Calculated properties

According to r2SCAN+rVV10, an isolated slab with 6 metal-atom layers built from bulk P42/nmc HfO2 in the (101) orientation (indexed on a 3.6 × 3.6 × 5.2 Å cell, with 2 H2O taken up on each face, doped with 2 Gd for Hf and 1 O vacancy per 45 Å² cell, dopants in the outermost cation layer at the face with the lower vacuum level before doping) (remark: not checked against measurements; includes the doped film's leaving its phase) has a solution energy with chemical potentials set by bixbyite-type Gd2O3 and m-HfO2 of -0.864 eV per Gd.
According to r2SCAN on r2SCAN+rVV10 geometries, a polar o-phase (Pca21) ZrO2 (010) film with 6 layers of metal ions and vacuum on both sides (polar axis c, 2×1 cell, bare, doped with 2 Gd for Zr and 1 O vacancy per 54 Å² cell, dopants in the outermost cation layer) (remark: not checked against measurements) has a solution energy with chemical potentials set by bixbyite-type Gd2O3 and m-ZrO2 of -0.028 eV per Gd and a change in the vacuum level difference across the slab relative to the undoped slab (surface closer to the dopants minus surface farther away) of -1.64 eV.
At the one-shot HSE06 on r2SCAN+rVV10 orbitals and geometries level, an unsupported 6-cation-layer Hf0.5Zr0.5O2 (111) slab cleaved from the monoclinic P21/c phase (Hf and Zr in alternate planes, bare, doped with 2 Gd for Hf and 1 O vacancy per 49 Å² cell, dopants in the outermost cation layer) (remark: not checked against measurements) shows a solution energy with chemical potentials set by bixbyite-type Gd2O3 and m-HfO2 of -0.379 eV per Gd.